| Compound | Case | Method | Remark | d(Cl–Si) of the new bond in the product [Å] |
|---|---|---|---|---|
| amorphous SiO2 surface with an F coverage of 4.1 nm⁻² | ligand transfer F* + SnCl4 → Cl* + SnFCl3, which hands Cl to a top Si atom (originally bonded to 3 O and 1 F), 1.45 nm² surface cell | r2SCAN+rVV10 | one patch of a glass that a learned potential made; the surface is metastable, as it has a lower form | 2.01 |